Computed values

formula; space group; case; theory; formation energy [eV]
TaNb2MoAl12; Pmmm, orthorhombic; neutral Al vacancy (VAl) (site 3 of 6), vs. pure elements, 32 atoms/cell; r2SCAN meta-GGA; 1.96